Compound  Symmetry  System  Method  Remark  Result
W5Ti(010) surface  Cmmm, #65  slab thickness = 13.5 Å  DFT-PBE  -  D(E) averaged from about 0.2 eV below to about 0.2 eV above EF 0.649 states/eV per atom
AuMg3  -  (0001) slab, ~8 Å thick, outermost Mg replaced by Hg  DFT-PBEsol  -  D(E) averaged from about 0.2 eV below to about 0.2 eV above EF 0.395 states/eV per atom
NbTaC  -  (11-20) slab, ~9 Å thick, outermost Ta replaced by W  DFT-PBEsol  -  D(E) averaged from about 0.2 eV below to about 0.2 eV above EF 0.743 states/eV per atom
Ti3CN2  P-3m1, #164  -  DFT-PBE  -  D(E) averaged from about 0.2 eV below to about 0.2 eV above EF 0.391 states/eV per atom; GH 192.1 GPa; Hill Young's modulus EH 464.6 GPa; elastic stiffness constant C11 519.0 GPa; elastic stiffness constant C12 134.4 GPa; elastic stiffness constant C13 147.3 GPa
CrSi(11-20) surface  P63/mmc, #194  slab thickness = 4.2 Å  DFT (LDA)  doubtful  D(E) averaged from about 0.2 eV below to about 0.2 eV above EF 0.485 states/eV per atom; spin polarization ratio near the Fermi energy 8.81 %
WGeSi  I4mm  (110) surface, 18.4 Å film  rev-vdW-DF2  -  D(E) averaged from about 0.2 eV below to about 0.2 eV above EF 0.502 states/eV per atom
Pt2Mo-type VNi2  Immm  (110) surface, 10.3 Å film  DFT-PBE  -  D(E) averaged from about 0.2 eV below to about 0.2 eV above EF 0.986 states/eV per atom
CoNiSi4  C2/m  (100) surface, 6.2 Å film  DFT-PBE  doubtful  D(E) averaged from about 0.2 eV below to about 0.2 eV above EF 0.231 states/eV per atom
Nb2CN(001) surface  Pmmn, #59  slab thickness = 18.8 Å  DFT-r2SCAN  -  D(E) averaged from about 0.2 eV below to about 0.2 eV above EF 0.388 states/eV per atom
ReMoS4  Pmma, #51  isolated sheet, 2 ML  LDA (VWN)  -  D(E) averaged from about 0.2 eV below to about 0.2 eV above EF 0.463 states/eV per atom
TiMnS2Br2  Pmm2, #25  -  rev-vdW-DF2  -  D(E) averaged from about 0.2 eV below to about 0.2 eV above EF 0.641 states/eV per atom; spin polarization ratio near the Fermi energy -5.29 %; largest local magnetic moment (spin contribution) 3.717 Bohr magnetons
ZnCdNF  P3m1, #156  -  DFT-PBEsol  -  D(E) averaged from about 0.2 eV below to about 0.2 eV above EF 0.205 states/eV per atom; mean carrier speed at the Fermi energy 2.929 10⁵ m/s; GH 18.91 GPa; Hill Young's modulus EH 52.66 GPa; elastic stiffness constant C11 121.5 GPa; elastic stiffness constant C12 92.38 GPa